[r²SCAN] Hf2Sn (Pnma): reflectance (450 nm) = 50 %, reflectance (550 nm) = 52 %, reflectance (633 nm) = 53 %, reflectance (650 nm) = 53 %